{"formula": "BaIn2Ga2", "sg": "I4/mmm", "case": "+3.6% biaxial strain in the (110) plane, other dimensions held", "xc": "PET-MAD-S 1.6 (machine-learned potential)", "E_strain [meV atom⁻¹]": 20.22, "average in-plane normal stress (+ tensile, − compressive) [GPa]": 3.153}
{"formula": "Ga2SSe2", "sg": "Cc", "xc": "PET-OMAD-S+D3(BJ) (machine-learned potential)", "V/N [Å³ per atom]": 22.3}
{"formula": "Rb2TiBr4Cl2", "sg": "I4/mmm, no. 139", "xc": "GGA-PBEsol", "remark": "doubtful", "conduction-band effective mass [m_e]": 1.63}
{"formula": "Ba3Lu4O9", "sg": "R-3", "xc": "AM05", "remark": "doubtful: it includes the strain energy of another functional's geometry", "E_f [eV atom⁻¹]": -3.31}